When a freestanding sheet of Ge2SeTe (+2% uniaxial strain in its plane, at right angles to a shortest lattice vector, other dimensions held) is calculated with GLLB-SC, the m_e* is 0.57 m₀.
When Li2CrTe2 [P-4m2, No. 115] is calculated with DFT-PBE, the electronic density of states near the Fermi level (within about 0.2 eV) is 0.410 states/eV per atom, the spin polarisation of the electronic states near the Fermi level is 100 % and the maximum atom-resolved spin moment is 3.402 μB.
When InAlO3 [R3c, No. 161] (+1.5% biaxial strain in the (0001) plane) is calculated with DFT-PBE, the volume per atom is 11 Å³/atom.
We ran HSE06@PBE on rock-salt lithium chloride [Fm-3m, No. 225] and found that its calculated E_g is 7.8 eV. When LiCl (Fm-3m) is measured, the band gap is 9.4 eV (rock salt, mostly low-temperature values).